MgZrSnO4 in Pc | r2SCAN+rVV10 | calculated minimum direct band gap: 0.61 eV
BiCr2O5 in #19 | HSE06 | calculated minimum direct band gap: 2.73 eV
NH4CdCl3-type strontium hafnium selenide | r2SCAN+rVV10 | calculated minimum direct band gap: 1.38 eV
CsBiMoSe5 in #4 | r²SCAN | calculated minimum direct band gap: 0.65 eV